[r2SCAN] TaLaBa2O6 (C2/m), (111) surface plane, O termination above O and O, from the bulk band edges: electron affinity = 1.49 eV
[HSE06] Ruddlesden-Popper Sr2SnO4 (I4/mmm), (110) surface, ending in half a plane of O over Sr2SnO2, from the bulk band edges: electron affinity = 2.41 eV
[r2SCAN] YSeF (P21/m), (012) surface, ending in F over Se, from the bulk band edges: electron affinity = 3.39 eV
[HSE06] Na2Sn(OH)6 (R-3), (0001) surface, ending in 3 H over 3 O, from the bulk band edges: electron affinity = 1.07 eV
[HSE06] Ba2ZnSb2 (Ibam), (110) surface, ending in Ba over Sb, from the bulk band edges: electron affinity = 1.90 eV
[r2SCAN] barium magnesium disilicate (Ba2MgSi2O7) (C2/c), (001) surface plane, O termination above Ba and SiO, from the bulk band edges: electron affinity = 1.10 eV
[HSE06] ordered Hf0.5Zr0.5O2 (I4_1md), (101) surface plane, 2 O termination above 2 O and Hf3Zr, from the bulk band edges: electron affinity = 2.31 eV
[HSE06] MoBi14O24 (P1), (112) surface plane, BiO termination above Bi2O2 and Bi2O4, from the bulk band edges: electron affinity = 2.08 eV